Computed values

compound & symmetry & functional & lowest zone-centre optic mode frequency (negative when imaginary) [cm-1] \\
\hline
WNi$_3$In$_2$ & P4/mmm & DFT (PBEsol) & 79.92 \\